Compound & Space group & Case & Theory & Remark & Result \\
\hline
α-PbO2-type TiO2 with 1 Mg for Ti and 2 Ta for Ti in 8 formula units & - & lowest arrangement found, stress-free & r2SCAN+rVV10 & this method missed its lab check; these methods wrongly put other TiO2 phases below rutile; the α-PbO2-type cell's phonons weren't tested & energy relative to the rutile phase -22.0 meV per formula unit \\
PtAl2 & Fm-3m & O migration by the interstitial mechanism, at the highest saddle for diffusion in three dimensions, O next to 3 Al and 1 Pt & DFT-r2SCAN & - & Bader charge of O -1.57 e; Bader volume of O 12.8 Å³ \\
cubic Mo$_3$Si & Pm$\bar{3}$n, No. 223 & self-supporting film (orientation (100), thickness 0.43 nm), 3-layer slab, Mo/Si-terminated on both sides, transport along the lower-conductivity in-plane <100> direction at 300 K, projected onto atomic spheres & DFT-r2SCAN & magnetic here, unlike the bulk, perhaps spuriously & share of the ballistic conductance (layer 1 from the top, Mo/Si) 43.6 %; share of the ballistic conductance (layer 2 from the top, Mo) 15.3 %; share of the ballistic conductance (layer 3 from the top, Mo/Si) 41.1 % \\
tetragonal P42/nmc Hf$_{0.5}$Zr$_{0.5}$O$_2$ with Ge substituting 6.25% of the cations & - & lattice-matched to the polar phase's (001) plane under -2% biaxial strain, own minimum-energy orientation, cation disorder from a single Hf$_{15}$Zr$_{15}$Ge$_2$O$_{64}$ SQS & r2SCAN+rVV10 & - & volume per cation site 32.46 Å³; mean in-plane stress (positive if tensile) -7.5 GPa \\
complexation reaction [MoO$_2$(OH)$_2$(H$_2$O)] + C$_4$H$_6$O$_6$ ⇌ [MoO$_2$(C$_4$H$_5$O$_6$)(OH)(H$_2$O)] + H$_2$O in aqueous medium & - & ligand, in any protonation state: L-tartrate & r2SCAN-D4/SMD//B3LYP-D4 with 12 explicit outer waters & not checked against measurements, and ωB97M-V/SMD's mean absolute error on binding constants is 1.8 log units & log10 of the equilibrium constant at 25 °C 6.5 \\
hydrolytic cleavage of the Ge-Ge bond of GeH$_2$(GeH$_3$)-GeH$_3$ in liquid water (cluster model for Ge) & - & neat H₂O, 3 added explicit H₂O, direct route other than the lowest-lying one located, no intermediate adduct & DLPNO-CCSD(T)/CBS//B3LYP-D4 plus ωB97M-V/SMD solvation & this method missed its lab check; the vibrations don't confirm a saddle; ωB97M-V's barriers for Ge and SiGe are far above those from measured etch rates & Gibbs energy barrier at 25 °C (largest rise from the reactants or any minimum reached first) 195.2 kJ/mol \\
AsGaIn≡As• centre near the interface of Al$_2$O$_3$ on As-terminated In$_{0.5}$Ga$_{0.5}$As(001) & - & 1.3 Å into the In0.5Ga0.5As from interface 1, the upper As-terminated (001) face of In0.5Ga0.5As against Al2O3, total charge 0, reaction: As-H + H′2 → As-H′ + HH′ & HISS & one path at one site in one model; not checked against measurements & forward barrier 2.53 eV; reverse barrier 1.98 eV; reaction energy (final less initial state) 0.55 eV \\
ferroelectric orthorhombic (Pca2_1) ZrO$_2$ with 1.56% uncompensated oxygen vacancies (per O site) & - & single-domain (111)-oriented film, +2% biaxial strain, Zr$_{32}$O$_{63}$ supercell, axis 1 along the long axis, axis 3 along the polarization referenced to fluorite & DFT-r2SCAN & not checked against measurements & piezoelectric constant e33 -1.74 C/m²; piezoelectric constant e31 -2.84 C/m²; piezoelectric constant e32 -2.20 C/m²; piezoelectric constant e15 -0.43 C/m²; piezoelectric constant e24 0.75 C/m² \\
gas-phase dissociation ZnMe(OtBu) → Zn(OtBu) + CH3 & - & - & ωB97M-V//ωB97X-D3(BJ) & not checked against measurements & bond dissociation energy at 0 K 3.26 eV \\
nitrided SiO$_2$/4H-SiC (polar faces) & - & Si atom (bonded to 4 C at 1.88 to 1.89 Å; 6.4 Å into the 4H-SiC from the interface at the C face (000-1) of 4H-SiC) in a stack & DFT-HSE06 & one small model of the interface & intrinsic-atomic-orbital (IAO) charge of Si (ground state) 1.07 e \\
the aqueous cleavage of the Si-H bond of SiH2F-H by water & - & 3 further explicit waters, in pure water, associative path & LC-ωPBE-D3(BJ)/SMD//B3LYP-D4 & this method missed its lab check; the change with temperature is unreliable & log10 of the Eyring rate per bond in s⁻¹ (80 °C, in pure water) 1.3; log10 of the Eyring rate per bond in s⁻¹ (160 °C, in pure water) 2.3 \\
normal-density amorphous SiO$_2$ generated by bond switching & - & one Ne atom, at one cell's limiting aperture, a ring window of 7 Si and 7 O atoms, centered 2.23 Å from the closest atom of the undeformed glass, nearest contact Ne–O 2.44 Å & PBE0-D3(BJ) on r2SCAN+rVV10 geometries & the same calculation in r2SCAN+rVV10 missed its lab check on average over such films; the glass is a bond-switching model & barrier to permeation (highest point of the easiest path through the glass, relative to the free gas) 0.41 eV; barrier to diffusion (highest point of the easiest path through the glass, relative to the lowest site) 0.50 eV \\
gas-phase dissociation Ga(acac)2 → Ga(acac) + acac & - & acac: acetylacetonato & ωB97M-V//ωB97X-D3(BJ) & not checked against measurements & bond dissociation energy at 0 K 1.80 eV \\
cubic GaAs & - & nitrogen incorporated on the arsenic sublattice ($\mathrm{N_{As}}$), charge 0, Td symmetry, atom: the defect's N, with 4 Ga as neighbours & DFT-r2SCAN & - & single-atom (Einstein) wavenumber (stiffest axis, with all other atoms held) 437 cm-1; single-atom (Einstein) wavenumber (middle axis, with all other atoms held) 437 cm-1; single-atom (Einstein) wavenumber (softest axis, with all other atoms held) 437 cm-1 \\
the aqueous cleavage of the Ga-N bond of Ga(OH)2(H2O)-NH2 (a cluster model of GaN) by HBr & - & 3 further explicit waters, etchant at 1 mol/L, its parts already together, a path on which the metal first binds the new group & ωB97M-V/SMD//B3LYP-D4 & this method missed its lab check; the metal has fewer neighbors than in many solids, so may react far more easily than its film; the metal may hold too few waters; ωB97M-V's barriers on metals are below measured ones & Gibbs energy barrier at 25 °C (largest rise from the reactants or any minimum reached first) 39.6 kJ/mol; log10 of the Eyring rate per bond in s⁻¹ (25 °C, 1 mol/L of preassociated etchant) 5.8 \\
N_S–V_S complex with both defects in the same S plane of free-standing monolayer 2H-WS$_2$ & - & - & r2SCAN+rVV10 & not checked against measurements & formation energy when neutral (from N2 gas and α-S) 4.72 eV \\
gas-phase reaction Ru(cyclo[CHCHCHCHN])(EtCp) + Si(NH2)4 → Ru(NHSi(NH2)3)(EtCp) + cyclo[CHCHCHCHNH] & - & second reactant: a molecular model of an amino group; surface modeled: silicon nitride & transition-state theory with Eckart tunneling on r2SCAN-D4//ωB97X-D3(BJ) & not checked against measurements; another of the model's groups binds in the highest saddle, which may lie too low & log10 of the rate constant in cm³ molecule⁻¹ s⁻¹ (100 °C, high-pressure limit) -27.5; log10 of the rate constant in cm³ molecule⁻¹ s⁻¹ (200 °C, high-pressure limit) -25.0; log10 of the rate constant in cm³ molecule⁻¹ s⁻¹ (300 °C, high-pressure limit) -23.3; log10 of the rate constant in cm³ molecule⁻¹ s⁻¹ (400 °C, high-pressure limit) -22.1 \\
a-In–Ga–Zn–O with cation ratio In:Ga:Zn = 4:2:3 & - & In atom (bonded to 6 O; to 5 O without the defect; 2.51 Å from the defect) at interstitial H (charge +1; as a hydroxyl; nearest metals Ga at 2.4 Å, Zn at 2.5 Å, In at 2.5 Å, Zn at 2.7 Å and In at 2.7 Å) & LAK on r2SCAN geometries & such values missed their lab check, which had only other elements; a learned potential made the glass & quadrupole coupling C_Q of ¹¹⁵In -286 MHz \\
monoclinic (P21/c) Hf0.5Zr0.5O2 with Ga on 6.25% of the cation sites and Ta on 6.25% of the cation sites & - & stress-free, one quasi-random Hf14Zr14Ga2Ta2O64 cell & r2SCAN+rVV10 & - & effective coordination number of Ta 6.6; mean bond length of Ta 2.039 Å; effective coordination number of O 3.4; mean bond length of O 2.116 Å \\
a-In–Ga–Zn–O with cation ratio In:Ga:Zn = 1:3:6 & - & O atom (of a hydroxyl; neighbours Ga at 1.93 Å (which has 5 O), Zn at 1.93 Å (4 O); H at 0.966 Å; 0.97 Å from the defect) at interstitial H (charge -1; as a hydroxyl; nearest metals Zn at 2.4 Å, Ga at 2.4 Å, Zn at 2.6 Å, Ga at 2.9 Å and Zn at 3.2 Å) & r2SCAN ΔSCF & a learned potential made the glass; it may ionize in a larger cell; metals trap two of the electrons, and in HSE06 such forms are almost never as stable as charge +1; without the cell's charged background, about 0.2 eV higher per unit of positive charge & core-level O 1s binding-energy shift (relative to its element's mean in the defect-free film) 1.25 eV \\
rhombohedral Al$_5$Mo & R$\bar{3}$c, No. 167 & chlorine at an interstitial site ($\mathrm{Cl_{i}}$) & r2SCAN + defect scattering theory & not checked against measurements; may not be converged with the cell's size & residual resistivity in the dilute limit (averaged over directions) 30.1 μΩ cm per at.%; residual resistivity in the dilute limit (along a) 35.3 μΩ cm per at.%; residual resistivity in the dilute limit (along c) 19.7 μΩ cm per at.% \\
Ga-Zn-O in the amorphous phase (Ga:Zn at. ratio 1:1) & - & O atom (neighbours Ga at 1.85 Å (which has 4 O), Zn at 2.02 Å (4 O), Zn at 2.05 Å (4 O), Zn at 2.15 Å (5 O); 2.3 Å from the defect) at interstitial H (charge 0; as H on metal; nearest metals Zn at 1.8 Å, Zn at 1.9 Å, Ga at 2.5 Å, Ga at 3.2 Å and Zn at 3.5 Å) & HSE06 on r2SCAN geometries & a learned potential made the glass; the structure isn't a minimum in HSE06; this form is never the stable one in HSE06 & isotropic ¹⁷O hyperfine coupling -50.0 MHz; principal ¹⁷O hyperfine value (smallest in size) -18.0 MHz; principal ¹⁷O hyperfine value (middle in size) -18.0 MHz; principal ¹⁷O hyperfine value (largest in size) -115 MHz \\
hydrogenated amorphous silicon carbonitride (a-SiCN:H, 39 at.% H, Si$_{36}$N$_{22}$C$_{28}$H$_{54}$ cell) & - & reaction Si-CH3 + H2O → Si-OH + CH4 of one molecule with one Si-CH3 bond, scission of one 1.85 Å bond chosen for its low-energy product, with 2 N and 2 C around the attacked silicon and 3 H and 1 Si around the leaving carbon, whose other bonds lie 108°, 110° and 114° from it & r2SCAN on r2SCAN+rVV10 geometries & the same calculation in r2SCAN+rVV10 missed its lab check on reaction energies; the glass is a bond-switching model & reaction energy (from the free gas and the empty glass, with the by-product removed to the gas, negative if favourable) -1.85 eV \\
the gas-phase dissociative ionization e⁻ + Sn(tBu)(NMe2)3 → Sn(tBu)(NMe2)2 + NMe2⁺ + 2 e⁻ & - & - & B2GP-PLYP-D3(BJ)//ωB97X-D3(BJ) & not checked against measurements; a ground state's spin is unsure; the ion is taken intact, though it has a lower isomer & thermochemical threshold energy at 0 K 11.30 eV \\